DFT results

With DFT (r2SCAN), we obtain for YUO4 [I41/amd] a largest on-site spin moment of 1.095 Bohr magnetons.

With r²SCAN+D3(BJ), we obtain for SnPtO4 [C2/m] (remark: doubtful) a CBM effective mass of 2.22 m_e.